Calculated properties

| Formula | System | Method | Remark | Total-energy change from separated reactants to separated products [eV] |
|---|---|---|---|---|
| near-interface Si dangling bond with three O neighbours in SiO₂/Si(001) (model 2) | 2.6 Å into the amorphous SiO2 from interface 1, total charge 0, reaction: Si• + HF → Si-F + H | r2SCAN+rVV10 | one path at one site in one model; not checked against measurements | -1.18 |
| near-interface Si dangling bond with three Si back-bonds at HfSiO₄/Si(001) | 0.5 Å into the Si from interface 2, the lower (001) face of Si against HfSiO4, total charge 0, reaction: Si• + HF → Si-F + H | RPBE | one path at one site in one model; not checked against measurements | 0.50 |